Crystal  Symmetry  Theory  Birefringence Δn  Refractive index n  observed
Ba2LaTaO6  C2/m  HSE06, of the electrons alone, at long wavelengths  0.016  2.020  -
Ca₅MgP₄  P2₁/m, #11  r2SCAN, of the electrons alone, at long wavelengths  0.046  2.694  -
BaBr₄Cd₂I₂  I4/mmm, #139  r2SCAN, of the electrons alone, at long wavelengths  0.041  2.076  -
GaSbTeZn  R3m, #160  r2SCAN, of the electrons alone, at long wavelengths  0.086  3.332  -
CdGaInTe₄  I4̄, #82  r2SCAN, of the electrons alone, at long wavelengths  0.017  2.956  -
CsO₈Re₂Tl  R3̄, #148  r2SCAN, of the electrons alone, at long wavelengths  0.041  1.720  -
CHgNS  C2/m, #12  r2SCAN, of the electrons alone  0.881  2.172  -
Bi₃CdIO₅  P2₁, #4  r2SCAN, of the electrons alone, at long wavelengths  0.094  2.327  -
RbSb₂Te₄Tl  R3̄m, #166  r2SCAN, of the electrons alone  1.505  4.117  -
tetragonal BiClO  -  r2SCAN, of the electrons alone, at long wavelengths  0.283  2.363  size of the birefringence = 0.03 (bismoclite, at 589 nm), refractive index = 2.15 (tetragonal, E0_1 type, at 589 nm)
Ga₂S₃  C2/c, #15  r2SCAN, of the electrons alone  0.209  2.359  Ga2S3 (β, monoclinic, Cc): size of the birefringence = 0.0239 (single crystal)
Cu₂S  Cmcm, #63  HSE06, of the electrons alone, at long wavelengths  0.177  2.690  -
ClLaS  P4/nmm, #129  r2SCAN, of the electrons alone, at long wavelengths  0.164  2.177  -
HgO₃Ti  R3c, #161  r2SCAN, of the electrons alone  0.209  2.657  -
BaThO3  Imma  r2SCAN, of the electrons alone  0.029  2.002  -
AlNaTe₂  I4/mcm, #140  r2SCAN, of the electrons alone, at long wavelengths  0.293  2.570  -
Se₄SnZr  Cmc2₁, #36  r2SCAN, of the electrons alone, at long wavelengths  0.605  2.950  -
BaHfSe₃  Pnma, #62  r2SCAN, of the electrons alone, at long wavelengths  0.053  3.018  -
BiF5  I4/m  HSE06, of the electrons alone, at long wavelengths  0.024  1.428  -
AgP₂S₆Sc  P3̄1c, #163  r2SCAN, of the electrons alone, at long wavelengths  0.527  2.465  -
AlI₄Li  Pc, #7  r2SCAN, of the electrons alone, at long wavelengths  0.021  1.857  -
ClDyS  Pmmn, #59  r2SCAN, of the electrons alone, at long wavelengths  0.338  2.047  -
Cl₁₂Cs₄Ge₃Zn  R3m, #160  r2SCAN, of the electrons alone, at long wavelengths  0.033  1.932  -
tetragonal AuBr₃Cs perovskite  I4/mmm, #139  r2SCAN, of the electrons alone, at long wavelengths  1.960  3.480  -